| crystal | space group | functional | states at the Fermi level [per eV per atom] |
|---|---|---|---|
| YbRuRhGe2 (ytterbium ruthenium rhodium germanide) | I-4m2 | r²SCAN | 0.81 |
| Y6Sb3As2Te | C2/m | r2SCAN+rVV10 | 0.18 |
| intermetallic LaMg4Zn2 | P42/mnm | r²SCAN | 0.46 |
| CaLaNi4Ge2 (calcium lanthanum nickel germanide) | P-6m2 | r²SCAN | 0.58 |